| formula | space group | system | method | remark | result | experimental value |
|---|---|---|---|---|---|---|
| ordered Si0.5Ge0.25Sn0.25 | P-4m2 | neutral Ge vacancy, 32-site supercell | AM05 | - | calculated gap between filled and empty levels 0.000 eV | - |
| (110)-oriented AgAuIn surface | F-43m | 11.3 Å thin film | PBEsol | - | density of states within about 0.2 eV of the Fermi level 0.396 states/eV per atom | - |
| Ti2NbAl9 | C2/m | Ga substituting for Al (site 1 of 4), 1 in 18 | r2SCAN | - | substitution energy -0.01 eV | - |
| rutile GeO2 | P42/mnm | In substituting for Ge, 1 in 8 | PBEsol | - | lattice constant a 4.504 Å; lattice constant c 2.932 Å; mean distance from the doped site to its 6 nearest neighbours 2.081 Å; change in volume per atom 5.196 % | - |
| CdS (cadmium sulphide) | P63/mmc | - | r2SCAN | - | lattice constant a 3.845 Å; lattice constant c 6.453 Å; density 5.807 g/cm³; mean distance to the nearest neighbour 2.744 Å; shortest distance between two atoms 2.744 Å | CdS (phase not stated): density 4.82 g/cm³ (single crystal, hexagonal, class 6mm) |
| Si4TiW | F222 | substitutional Zr impurity at the Ti site, 1/6 substitution | AM05 | - | density of states within about 0.4 eV of the Fermi level 0.344 states/eV per atom | - |
| GeN8Si3Sn2 | Pm | substitutional C impurity at the N site (site 6 of 8), dopant: C, 12.5% | PBE | - | lattice constant a 8.170 Å; lattice constant b 3.152 Å; lattice constant c 8.357 Å; mean distance from the doped site to its 3 nearest neighbours 1.957 Å; change in volume per atom 2.241 % | - |
| MoTa2W2 | Cm | - | EAM (force field) | without LO-TO splitting | highest zone-center phonon frequency 228 cm-1 | - |